Calculated properties

r²SCAN+rVV10 run on Cl-passivated Si(100)-2×1 with each dimer atom bonded to one Cl, inhibitor layer of aniline (bound by aniline + Cl* → C6H6N* + HCl), 1.18 nm² cell, 0.8 molecules per nm² (remark: this layer may not form) finished: ⟨d(N–Si)⟩ for bonds to the surface = 1.72 Å, mean fragment charge (Bader) for the largest adsorbed piece of a molecule = -0.76 e, inhibitor-induced change in the dipole moment of the cell, relative to the uninhibited surface, positive if its positive end points away from the surface = 0.19 e Å
r²SCAN+rVV10 run on dehydrated surface of amorphous SiO2 bearing strained, exposed Si centers and 1.4 free OH groups per square nanometer, inhibitor layer of aniline (bound by aniline → C6H6N* + H*, opening a bond of the surface), 1.45 nm² cell, 0.7 molecules per nm² (remark: one patch of a glass that a learned potential made; sensitive to the site; the slab has a lower form) finished: ⟨d(N–Si)⟩ for bonds to the surface = 1.70 Å, mean fragment charge (Bader) for the largest adsorbed piece of a molecule = -0.77 e, inhibitor-induced change in the dipole moment of the cell, relative to the uninhibited surface, positive if its positive end points away from the surface = 0.13 e Å